BEEF-vdW run on NiNbTe (space group P3m1, No. 156) finished: mean atomic volume = 18.5 Å³ per atom
N12 run on In4P3Sb (space group I-42m) finished: electron effective mass m* = 0.04 m0
HSE06 run on NbRu2Ni (space group P4/mmm, No. 123) finished: Debye temperature (elastic) = 508.2 K
HSE03 run on In3Al2N4Sb (space group R3m, No. 160) finished: calculated band-gap energy = 0.00 eV